First-principles data

## intermetallic Zr2RuPd in P4/mmm, neutral ruthenium-on-zirconium antisite (RuZr), relative to the pure elements, supercell of 32 atoms
r2SCAN results
E_form: 1.01 eV

## As2Ga6P3Sb in Cm, neutral gallium monovacancy (VGa) (site 1 of 6), relative to the pure elements, supercell of 36 atoms
PET-OMat-S (machine-learned potential) results
E_form: 3.21 eV

## cesium rubidium gold phosphide (Cs3RbAu2P2) in Pm, neutral phosphorus monovacancy (VP) (6-fold site), relative to the pure elements, supercell of 32 atoms
r2SCAN results
E_form: 2.91 eV

## Ge4Si7Sn in P3m1, neutral tin-on-silicon antisite (SnSi) (site 5 of 7), relative to the pure elements, supercell of 36 atoms
HSE06 results
remark: doubtful: it includes the strain energy of another functional's geometry
E_form: 0.23 eV

## intermetallic Ba2Pt3PdZn4 in P-4m2, neutral zinc monovacancy (VZn) (site 2 of 3), relative to the pure elements, supercell of 30 atoms
r2SCAN results
E_form: 1.33 eV

## intermetallic Y2AgGa9 in P4/mmm, neutral hydrogen at an interstitial site (H_{i}), relative to the pure elements, supercell of 24 atoms
r2SCAN results
E_form: 0.33 eV

## Ga3AlN2As2 in Pm, neutral Al-on-As antisite (next to 1 Al and 3 Ga), 32-atom cell, from the pure elements
HSE06 results
remark: doubtful: it includes the strain energy of another functional's geometry
E_form: 1.85 eV

## Ge3SSn3Te5 in P1, neutral tin monovacancy (VSn) (next to 6 Te), relative to the pure elements, supercell of 24 atoms
LDA results
E_form: 0.65 eV

## AlAsIn2Sb2 in Pm, neutral indium-on-aluminum antisite (InAl) (next to 2 As and 2 Sb), relative to the pure elements, supercell of 24 atoms
r2SCAN results
E_form: 0.09 eV

## BaO8Cl2 in Fddd, neutral O vacancy (2-fold site), 44-atom cell, from the pure elements
SevenNet-l3i5 (machine-learned potential) results
E_form: -0.05 eV

## Al2InPSb2 in P3m1, neutral aluminum-on-antimony antisite (AlSb) (next to 1 Al and 3 In), relative to the pure elements, supercell of 54 atoms
PBEsol results
E_form: 1.11 eV

## scandium aluminum nitride (Sc5AlN6) in P-3m1, neutral oxygen at an interstitial site (O_{i}), relative to the pure elements, supercell of 48 atoms
r²SCAN+D3(BJ)-ATM results
E_form: 0.67 eV

## scandium indium aluminum nitride (Sc2InAl3N6) in P-3m1, neutral indium-on-scandium antisite (InSc), relative to the pure elements, supercell of 48 atoms
PET-OMat-S (machine-learned potential) results
E_form: 4.87 eV

## intermetallic La5Ag2In in I4/mcm, neutral indium monovacancy (VIn), relative to the pure elements, supercell of 32 atoms
PET-OMAD-S (machine-learned potential) results
remark: doubtful: it relaxed to a cell whose proportions differ from the given one's by over 8%
E_form: 1.69 eV

## gallium aluminum arsenide (Ga2AlAs3) in P3m1, neutral aluminum-on-arsenic antisite (AlAs) (site 5 of 6), relative to the pure elements, supercell of 36 atoms
r2SCAN results
remark: doubtful
E_form: 2.77 eV

## Al5As2Sb3 in R3m, neutral arsenic-on-antimony antisite (AsSb) (site 2 of 3), relative to the pure elements, supercell of 40 atoms
r2SCAN results
E_form: -0.70 eV

## barium calcium rhodium germanide (BaCaRh2Ge2) in P4mm, neutral germanium-on-rhodium antisite (GeRh), relative to the pure elements, supercell of 24 atoms
optB88-vdW results
E_form: 1.74 eV

## InGa4AlSb6 in Pm, neutral Sb-on-Ga antisite (site 2 of 4), 24-atom cell, from the pure elements
r2SCAN results
remark: doubtful
E_form: 1.87 eV

## intermetallic La3ScSn12 in P4/mmm, neutral carbon at an interstitial site (C_{i}), relative to the pure elements, supercell of 32 atoms
PBEsol results
E_form: 2.22 eV

## hafnium zirconium carbide (Hf2ZrC3) in C2/m, neutral carbon monovacancy (VC) (next to 3 Hf and 3 Zr), relative to the pure elements, supercell of 24 atoms
r²SCAN-L results
remark: doubtful: it includes the strain energy of another functional's geometry
E_form: 1.78 eV

## sodium barium niobium oxide (NaBaNb2O6) in Cmmm, neutral oxygen interstitial (O_{i}), relative to the pure elements, supercell of 30 atoms
HSE06 results
remark: doubtful: it includes the strain energy of another functional's geometry
E_form: -1.05 eV

## AgS2 in P2/c, neutral S vacancy (site 1 of 2), 24-atom cell, Ag-rich
PET-OMAD-S (machine-learned potential) results
E_form: 1.08 eV

## Sr2ScRuO6 in C2/m, neutral Sr vacancy, 30-atom cell, from the pure elements
r²SCAN+D3(BJ) results
remark: not the ground state; doubtful: it includes the strain energy of another functional's geometry
E_form: 8.74 eV

## AsIn4P3 in P-4m2, neutral phosphorus monovacancy (VP) (site 1 of 2), relative to the pure elements, supercell of 32 atoms
PBEsol results
remark: doubtful
E_form: 2.47 eV

## Ge2Si in C2221, neutral Ge interstitial, 24-atom cell, Ge-rich
r2SCAN results
E_form: 2.77 eV

## CdHg5STe5 in Cm, neutral hydrogen at an interstitial site (H_{i}), relative to the pure elements, supercell of 36 atoms
HSE06 results
remark: doubtful: it includes the strain energy of another functional's geometry
E_form: 0.67 eV

## intermetallic Ni4Ag3In3 in P-3m1, neutral carbon at an interstitial site (C_{i}), relative to the pure elements, supercell of 30 atoms
SevenNet-0 (machine-learned potential) results
E_form: 0.02 eV

## barium platinum antimonide (BaPt2Sb2) in C2/m, neutral antimony monovacancy (VSb) (4-fold site), relative to the pure elements, supercell of 40 atoms
r²SCAN+SOC results
remark: doubtful: it includes the strain energy of another functional's geometry
E_form: 1.31 eV

## AgCl2K5O2 in Cmmm, neutral potassium monovacancy (VK) (14-fold site), relative to the pure elements, supercell of 30 atoms
mBEEF results
remark: doubtful: it includes the strain energy of another functional's geometry
E_form: 2.00 eV

## intermetallic Rh5Sn in Cmmm, neutral tin monovacancy (VSn), 36-atom supercell, Rh-rich conditions
PBEsol results
E_form: 2.61 eV

## intermetallic AuAg8In3 in P3m1, neutral indium-on-gold antisite (InAu), relative to the pure elements, supercell of 48 atoms
rMS-RPBEl results
remark: doubtful: it includes the strain energy of another functional's geometry
E_form: -0.45 eV

## zirconium niobium aluminum carbide (Zr3NbAl2C2) in P3m1, neutral aluminum monovacancy (VAl) (next to 6 Al, 3 Nb and 3 Zr), relative to the pure elements, supercell of 32 atoms
r2SCAN results
E_form: 3.08 eV